Simulation summary

According to DFT (PBEsol), KHf4N5 (space group R-3m) has a volume of 13 Å³/atom. According to r2SCAN+rVV10, GaAl3N4 (space group Cm) has an E_f of -1.4 eV atom⁻¹. At the DFT (r2SCAN) level, Th3Ni3Sb4 (space group I-43d) shows a mass density of 10.15 g cm⁻³, a ΔE vs. competing phases of -184 meV atom⁻¹ and a cohesive energy Ec of 5.20 eV atom⁻¹. According to hybrid DFT (HSE06), LiAl5Sb4Te2 (space group C2) has a calculated direct gap Eg^dir of 1.86 eV and a calculated SOC-corrected band gap of 1.64 eV. At the r2SCAN+U level, MnP2O7 (space group Cmcm) shows a volume of 12 Å³/atom. According to HSEsol, Bi2MgCd2I3Br9 (space group P31m) has a volume of 34 Å³/atom. According to DFT (r2SCAN), YIr(CN)4 (space group I4/m) has a net magnetic moment μ of 0.0 μ_B/atom. At the GW (G0W0@r2SCAN) level, Li6Be2O5 (space group P-1) shows a calculated VBM–CBM gap of 8.5 eV.